Relaxed structures from a DFT study of interstitial Si at the Si core of the 90° Shockley partial in SiC (F-43m)

They can include metastable forms and reference structures, such as a clean host or a free molecule. Learned potentials proposed many of the starting structures, and made any amorphous part.

The defect in the dipole's cell (C288Si289), relaxed in r2SCAN:
577
Lattice="15.0888 -15.1411 0.0158 16.9147 15.1411 -0.0209 0 0 12.3218" pbc="T T T"
C 15.69 -12.925 0.013
Si 17.433 -12.271 0.021
C 12.053 -10.426 0.011
C 17.383 -10.385 0.011
Si 13.833 -9.784 0.011
Si 19.133 -9.724 0.01
C 8.447 -7.897 0.014
C 19.131 -7.854 0.006
Si 15.606 -7.254 0.005
C 20.927 -5.373 0.005
Si 22.701 -4.782 0.021
C 22.755 -2.898 0.022
C 27.846 -2.922 0.007
Si 2.891 -2.188 0.022
C 2.575 -0.298 0.03
Si 0.784 0.321 -0.001
Si 10.923 0.437 0.011
C 27.263 2.15 0.005
C 5.813 2.323 0.017
Si 29.038 2.821 -0.005
Si 12.792 2.875 -0.005
C 12.85 4.745 0.002
C 18.151 4.735 -0.002
C 23.548 4.678 0.027
Si 25.352 5.321 0.003
Si 9.337 5.381 -0.008
Si 14.62 5.368 -0.001
Si 19.95 5.357 0.002
C 9.337 7.237 0
C 14.633 7.247 0.004
C 19.97 7.255 0
Si 11.103 7.848 0.019
Si 16.401 7.886 -0.002
Si 21.761 7.889 0.004
C 11.082 9.71 0.046
C 16.367 9.773 -0.005
C 21.744 9.789 -0.008
Si 12.829 10.351 0.004
Si 18.135 10.413 -0.007
C 18.038 12.301 -0.014
Si 14.472 12.903 -0.017
Si 23.543 2.754 0.064
Si 24.525 -2.325 0.169
Si 5.877 0.459 0.158
C 25.057 -0.503 0.606
C 7.351 -0.318 0.794
C 26.589 -0.498 1.317
C 13.043 -12.942 1.549
C 20.009 -10.334 1.549
C 11.137 -7.907 1.547
C 16.489 -7.88 1.546
C 21.771 -7.869 1.541
Si 12.933 -7.265 1.546
Si 18.257 -7.24 1.547
C 12.975 -5.364 1.542
C 18.293 -5.361 1.541
C 7.561 -5.314 1.545
Si 9.395 -4.729 1.542
Si 14.777 -4.733 1.541
Si 20.067 -4.745 1.544
C 20.153 -2.863 1.536
C 3.867 -2.792 1.545
C 9.468 -2.841 1.526
C 14.888 -2.841 1.538
Si 11.336 -2.184 1.521
Si 16.702 -2.203 1.532
Si 5.713 -2.029 1.524
C 22.174 -0.38 1.486
C 11.677 -0.296 1.547
C 16.941 -0.317 1.516
Si 13.47 0.325 1.537
Si 18.764 0.314 1.492
Si 30.164 0.306 1.514
C 13.629 2.214 1.534
C 18.959 2.202 1.523
Si 15.416 2.848 1.533
Si 20.794 2.807 1.53
Si 4.933 2.946 1.545
C 15.489 4.734 1.539
C 20.845 4.71 1.54
C 26.243 4.657 1.538
C 10.213 4.78 1.542
Si 6.682 5.419 1.518
Si 11.982 5.373 1.544
Si 17.273 5.37 1.537
C 22.67 7.249 1.547
C 17.293 7.26 1.538
Si 13.748 7.869 1.546
Si 19.077 7.898 1.538
C 13.716 9.745 1.547
C 19.053 9.793 1.533
Si 15.466 10.393 1.535
Si 20.839 10.456 1.528
C 15.372 12.277 1.524
Si 17.112 12.929 1.524
C 16.874 14.822 1.524
Si 14.801 -12.297 1.556
C 14.733 -10.408 1.551
Si 11.132 -9.818 1.552
Si 16.497 -9.765 1.553
Si 23.544 -7.289 1.55
Si 7.549 -7.242 1.556
C 23.543 -5.442 1.558
Si 25.294 -4.839 1.624
Si 21.927 -2.268 1.551
Si 26.967 -2.333 1.554
Si 3.336 0.366 1.603
C 3.211 2.258 1.553
C 8.415 2.399 1.576
Si 26.266 2.72 1.552
Si 10.187 2.923 1.55
Si 22.654 5.327 1.565
C 11.987 7.237 1.556
C 25.265 -2.997 1.714
C 5.064 -0.202 1.687
C 24.382 2.104 1.655
Si 23.921 0.231 1.867
Si 8.175 0.632 1.949
Si 8.606 -2.128 3.042
C 19.55 -0.331 3.05
C 29.271 -0.341 3.015
Si 21.343 0.272 3.015
Si 27.398 0.259 2.965
C 15.692 -12.924 3.101
Si 17.434 -12.268 3.109
C 12.05 -10.434 3.089
C 17.381 -10.387 3.099
Si 13.831 -9.788 3.089
Si 19.133 -9.738 3.097
C 8.448 -7.896 3.095
C 13.826 -7.894 3.084
C 19.125 -7.87 3.09
Si 10.249 -7.262 3.091
Si 15.607 -7.255 3.085
Si 20.89 -7.26 3.084
C 10.282 -5.352 3.089
C 15.651 -5.366 3.079
C 20.903 -5.406 3.084
Si 22.671 -4.84 3.09
Si 12.094 -4.722 3.083
Si 17.434 -4.73 3.08
Si 6.659 -4.627 3.083
C 22.679 -3.016 3.087
C 27.85 -2.907 3.102
C 12.184 -2.817 3.085
C 17.541 -2.843 3.073
C 6.666 -2.645 3.09
Si 2.879 -2.187 3.076
Si 14.034 -2.199 3.08
Si 19.33 -2.217 3.072
C 2.547 -0.301 3.134
C 9.179 -0.289 3.142
C 14.29 -0.313 3.082
Si 0.778 0.322 3.097
Si 16.104 0.324 3.067
Si 10.902 0.358 3.106
C 11.017 2.24 3.08
C 16.282 2.212 3.069
C 21.657 2.158 3.093
C 27.238 2.156 3.065
C 5.795 2.403 3.096
Si 18.085 2.844 3.067
Si 29.027 2.81 3.063
Si 12.792 2.857 3.08
Si 7.536 3.041 3.092
C 12.845 4.735 3.084
C 18.158 4.737 3.074
C 23.545 4.678 3.127
C 7.56 4.864 3.078
Si 25.353 5.319 3.085
Si 9.34 5.412 3.078
Si 14.618 5.364 3.08
Si 19.957 5.362 3.079
C 14.63 7.244 3.084
C 9.339 7.261 3.083
C 19.981 7.268 3.077
Si 11.109 7.849 3.101
Si 16.399 7.884 3.078
Si 21.776 7.911 3.081
C 11.093 9.699 3.128
C 16.365 9.77 3.075
C 21.771 9.837 3.071
Si 12.83 10.356 3.093
Si 18.131 10.41 3.069
C 18.032 12.296 3.062
Si 14.466 12.913 3.056
Si 5.932 0.549 3.161
Si 23.531 2.756 3.184
Si 24.36 -2.347 3.266
C 23.847 -0.514 3.729
C 22.308 -0.499 4.401
Si 8.166 0.527 4.418
C 26.732 -0.385 4.55
C 13.028 -12.947 4.627
Si 14.793 -12.302 4.636
C 14.728 -10.412 4.633
C 20.014 -10.339 4.649
Si 11.153 -9.799 4.631
Si 16.493 -9.767 4.636
C 11.151 -7.899 4.625
C 16.486 -7.882 4.628
C 21.769 -7.852 4.633
Si 12.941 -7.261 4.623
Si 23.545 -7.274 4.64
Si 7.549 -7.235 4.632
Si 18.253 -7.242 4.627
C 12.986 -5.364 4.616
C 18.289 -5.366 4.622
C 23.545 -5.422 4.644
C 7.558 -5.3 4.625
Si 20.061 -4.756 4.621
Si 9.381 -4.684 4.625
Si 14.784 -4.733 4.618
C 20.139 -2.885 4.616
C 3.818 -2.815 4.62
C 9.425 -2.754 4.629
C 14.898 -2.843 4.612
Si 21.91 -2.324 4.608
Si 26.962 -2.275 4.632
Si 11.323 -2.162 4.641
Si 16.707 -2.201 4.612
Si 5.59 -2.134 4.616
C 16.943 -0.315 4.605
Si 3.405 0.349 4.649
Si 13.472 0.333 4.637
Si 18.746 0.32 4.594
Si 30.137 0.302 4.581
C 3.236 2.244 4.634
C 13.647 2.22 4.617
C 18.948 2.209 4.611
C 8.418 2.351 4.598
Si 15.429 2.849 4.612
Si 20.775 2.823 4.617
Si 26.336 2.8 4.638
Si 4.951 2.936 4.648
Si 10.195 2.918 4.614
C 15.496 4.737 4.618
C 20.84 4.723 4.624
C 26.28 4.702 4.621
C 10.21 4.778 4.613
Si 22.648 5.342 4.646
Si 6.678 5.44 4.621
Si 11.984 5.374 4.627
Si 17.277 5.369 4.616
C 11.987 7.237 4.638
C 17.293 7.259 4.618
C 22.668 7.26 4.627
Si 13.75 7.867 4.626
Si 19.075 7.892 4.617
C 13.719 9.74 4.627
C 19.045 9.787 4.611
Si 15.466 10.395 4.614
Si 20.825 10.432 4.608
C 15.371 12.282 4.602
Si 17.112 12.931 4.602
C 16.859 14.821 4.604
Si 25.303 -4.825 4.683
C 25.28 -2.975 4.739
C 5.189 -0.253 4.683
C 11.653 -0.277 4.673
C 24.554 2.138 4.741
Si 24.988 0.256 4.954
C 7.773 -0.299 6.013
Si 21.516 0.263 6.044
C 10.29 -5.353 6.143
C 12.219 -2.837 6.146
Si 8.332 -2.166 6.1
Si 19.343 -2.214 6.148
C 19.639 -0.332 6.095
C 29.351 -0.345 6.135
Si 16.113 0.325 6.143
Si 27.562 0.257 6.086
C 21.689 2.16 6.135
Si 7.568 2.964 6.141
C 7.565 4.814 6.145
C 18.037 12.302 6.146
Si 14.473 12.904 6.145
C 15.698 -12.927 6.177
Si 17.441 -12.278 6.184
C 12.056 -10.433 6.17
C 17.384 -10.39 6.177
Si 13.833 -9.787 6.172
Si 19.131 -9.724 6.176
C 8.448 -7.889 6.172
C 13.829 -7.893 6.164
C 19.13 -7.853 6.17
Si 10.252 -7.262 6.16
Si 15.609 -7.254 6.167
Si 20.897 -7.231 6.169
C 15.654 -5.364 6.16
C 20.925 -5.364 6.168
Si 22.701 -4.779 6.183
Si 6.607 -4.698 6.166
Si 12.105 -4.73 6.153
Si 17.437 -4.727 6.161
C 22.755 -2.896 6.183
C 27.847 -2.92 6.168
C 6.529 -2.803 6.162
C 17.547 -2.839 6.153
Si 2.882 -2.191 6.171
Si 14.053 -2.202 6.152
C 2.617 -0.303 6.2
C 14.328 -0.318 6.15
Si 0.803 0.322 6.169
Si 6.018 0.381 6.212
Si 10.953 0.501 6.245
C 27.263 2.149 6.167
C 16.285 2.214 6.154
C 5.857 2.277 6.169
C 11.082 2.355 6.152
Si 18.084 2.847 6.151
Si 23.543 2.756 6.224
Si 29.039 2.818 6.157
Si 12.835 2.903 6.156
C 18.156 4.737 6.159
C 23.549 4.681 6.187
C 12.87 4.768 6.164
Si 25.353 5.324 6.163
Si 9.338 5.398 6.154
Si 14.633 5.381 6.161
Si 19.952 5.359 6.163
C 9.337 7.249 6.16
C 14.64 7.257 6.165
C 19.97 7.257 6.161
Si 11.105 7.854 6.18
Si 16.405 7.89 6.159
Si 21.76 7.89 6.164
C 11.083 9.715 6.208
C 16.369 9.776 6.156
C 21.737 9.793 6.153
Si 12.831 10.353 6.166
Si 18.134 10.412 6.152
Si 24.525 -2.324 6.331
C 25.055 -0.503 6.767
Si 8.849 0.51 7.261
C 26.586 -0.498 7.479
C 9.433 -2.764 7.593
C 22.172 -0.378 7.648
C 8.449 2.319 7.638
C 13.048 -12.943 7.711
Si 14.806 -12.299 7.717
C 14.734 -10.41 7.713
C 20.017 -10.349 7.702
Si 11.134 -9.825 7.707
Si 16.497 -9.767 7.715
C 11.143 -7.92 7.694
C 16.489 -7.881 7.708
C 21.767 -7.86 7.702
Si 12.936 -7.27 7.701
Si 23.543 -7.285 7.713
Si 7.551 -7.24 7.715
Si 18.256 -7.239 7.709
C 12.984 -5.371 7.693
C 18.293 -5.359 7.704
C 23.542 -5.44 7.72
C 7.561 -5.306 7.7
Si 9.387 -4.693 7.657
Si 14.783 -4.735 7.698
Si 20.067 -4.742 7.708
C 20.152 -2.86 7.699
C 3.832 -2.81 7.717
C 14.9 -2.843 7.693
Si 21.927 -2.267 7.713
Si 26.967 -2.332 7.716
Si 11.359 -2.166 7.662
Si 16.71 -2.201 7.691
Si 5.617 -2.143 7.731
C 11.784 -0.303 7.701
C 16.957 -0.315 7.676
Si 3.462 0.349 7.738
Si 13.527 0.326 7.695
Si 18.772 0.315 7.653
Si 30.171 0.306 7.677
C 3.245 2.237 7.705
C 13.653 2.219 7.696
C 18.963 2.204 7.686
Si 26.265 2.719 7.712
Si 20.796 2.808 7.692
Si 4.959 2.923 7.696
Si 15.431 2.852 7.696
Si 10.203 2.95 7.686
C 15.497 4.738 7.7
C 20.847 4.712 7.701
C 26.244 4.654 7.696
C 10.216 4.798 7.7
Si 22.655 5.329 7.726
Si 6.679 5.431 7.676
Si 11.99 5.382 7.704
Si 17.277 5.371 7.699
C 11.989 7.244 7.717
C 17.294 7.261 7.7
C 22.671 7.252 7.707
Si 13.75 7.873 7.707
Si 19.076 7.894 7.699
C 13.718 9.749 7.709
C 19.047 9.79 7.696
Si 15.468 10.395 7.697
Si 20.829 10.433 7.695
C 15.376 12.28 7.686
Si 17.116 12.93 7.688
C 16.89 14.82 7.687
Si 25.294 -4.838 7.786
C 5.307 -0.251 7.793
C 24.381 2.104 7.816
C 25.265 -2.996 7.875
Si 23.92 0.231 8.029
C 9.161 -0.298 8.909
Si 27.398 0.258 9.124
C 12.05 -10.435 9.249
Si 13.83 -9.789 9.25
C 8.449 -7.906 9.248
C 13.825 -7.895 9.244
C 19.126 -7.874 9.247
Si 10.253 -7.276 9.225
Si 15.606 -7.255 9.246
Si 20.89 -7.262 9.247
C 10.291 -5.377 9.192
C 15.65 -5.366 9.241
C 20.903 -5.407 9.248
Si 12.098 -4.734 9.225
Si 17.433 -4.729 9.242
Si 6.67 -4.644 9.249
C 22.678 -3.016 9.249
C 12.201 -2.833 9.218
C 17.541 -2.842 9.237
C 6.671 -2.664 9.242
Si 14.047 -2.201 9.229
Si 19.329 -2.216 9.236
Si 8.637 -2.137 9.167
C 14.33 -0.315 9.242
C 19.551 -0.33 9.215
C 29.272 -0.342 9.173
Si 0.819 0.323 9.243
Si 10.909 0.336 9.2
Si 16.123 0.323 9.231
Si 21.343 0.272 9.178
C 11.015 2.233 9.217
C 16.287 2.213 9.235
C 27.239 2.155 9.225
C 5.799 2.377 9.247
Si 18.088 2.844 9.231
Si 29.028 2.809 9.223
Si 12.79 2.853 9.231
Si 7.549 2.992 9.175
C 12.845 4.733 9.241
C 18.159 4.738 9.237
C 7.564 4.835 9.2
Si 25.353 5.314 9.243
Si 9.336 5.407 9.235
Si 14.619 5.363 9.24
Si 19.958 5.361 9.241
C 14.631 7.244 9.244
C 9.337 7.257 9.244
C 19.981 7.267 9.239
Si 16.4 7.884 9.24
Si 21.777 7.907 9.244
C 16.366 9.771 9.237
C 21.774 9.833 9.234
Si 18.132 10.41 9.235
C 18.036 12.299 9.229
Si 14.467 12.913 9.218
C 15.706 -12.926 9.257
Si 17.451 -12.28 9.264
C 17.387 -10.396 9.255
Si 19.137 -9.743 9.25
Si 22.67 -4.841 9.253
C 27.85 -2.907 9.263
Si 2.882 -2.194 9.259
C 2.627 -0.302 9.268
C 21.657 2.158 9.255
Si 23.531 2.754 9.345
C 23.545 4.676 9.287
Si 11.108 7.847 9.263
C 11.093 9.699 9.29
Si 12.83 10.356 9.255
Si 24.359 -2.348 9.427
Si 5.99 0.523 9.377
C 23.846 -0.515 9.89
Si 8.146 0.584 10.131
C 22.307 -0.5 10.563
Si 9.408 -4.761 10.732
C 9.496 -2.899 10.684
C 26.732 -0.386 10.709
Si 30.143 0.303 10.731
C 8.399 2.37 10.69
Si 10.17 2.901 10.749
C 16.871 14.821 10.744
C 13.03 -12.945 10.785
Si 14.796 -12.302 10.792
C 14.729 -10.412 10.791
C 20.016 -10.338 10.799
Si 11.15 -9.797 10.789
Si 16.494 -9.768 10.792
C 11.146 -7.896 10.779
C 16.485 -7.883 10.787
C 21.775 -7.872 10.789
Si 7.551 -7.253 10.789
Si 12.937 -7.261 10.782
Si 23.545 -7.281 10.801
Si 18.253 -7.244 10.786
C 12.979 -5.364 10.774
C 18.287 -5.368 10.783
C 23.545 -5.427 10.806
C 7.57 -5.336 10.775
Si 20.06 -4.758 10.784
Si 25.303 -4.828 10.844
Si 14.779 -4.733 10.779
C 20.138 -2.886 10.779
C 3.838 -2.814 10.789
C 14.892 -2.843 10.775
Si 21.909 -2.325 10.771
Si 26.961 -2.276 10.793
Si 11.341 -2.205 10.767
Si 16.703 -2.202 10.776
Si 5.63 -2.137 10.799
C 11.659 -0.307 10.774
C 16.942 -0.316 10.776
Si 3.421 0.344 10.829
Si 13.471 0.322 10.769
Si 18.745 0.319 10.761
C 3.238 2.24 10.796
C 13.628 2.212 10.776
C 18.947 2.207 10.775
Si 15.418 2.845 10.774
Si 20.774 2.821 10.78
Si 26.336 2.799 10.798
Si 4.949 2.943 10.797
C 15.49 4.733 10.779
C 20.838 4.72 10.786
C 26.279 4.7 10.781
C 10.209 4.766 10.769
Si 22.647 5.337 10.808
Si 6.69 5.41 10.767
Si 11.978 5.367 10.783
Si 17.274 5.367 10.778
C 11.986 7.232 10.798
C 17.292 7.257 10.779
C 22.667 7.252 10.788
Si 13.748 7.864 10.786
Si 19.075 7.892 10.78
C 13.719 9.738 10.788
C 19.048 9.787 10.774
Si 15.466 10.394 10.777
Si 20.831 10.433 10.776
C 15.372 12.282 10.764
Si 17.114 12.93 10.766
C 25.279 -2.977 10.9
C 5.209 -0.255 10.888
C 24.554 2.137 10.901
Si 24.988 0.256 11.114
Si 8.805 -0.285 12.033
Si 21.515 0.262 12.207
Si 27.564 0.258 12.243
C 13.825 -7.889 12.327
Si 10.25 -7.268 12.324
Si 20.902 -7.243 12.326
C 10.285 -5.365 12.31
C 15.648 -5.364 12.322
Si 6.621 -4.713 12.314
Si 12.097 -4.735 12.317
Si 17.433 -4.729 12.322
C 6.598 -2.83 12.291
C 12.205 -2.838 12.312
C 17.543 -2.841 12.317
Si 8.514 -2.418 12.252
Si 14.04 -2.205 12.315
Si 19.34 -2.216 12.31
C 14.29 -0.318 12.315
C 19.637 -0.334 12.259
C 29.355 -0.345 12.288
Si 16.093 0.322 12.308
C 16.272 2.211 12.315
C 21.689 2.158 12.296
C 11.016 2.295 12.315
Si 18.077 2.845 12.313
Si 7.558 2.917 12.293
C 7.57 4.783 12.305
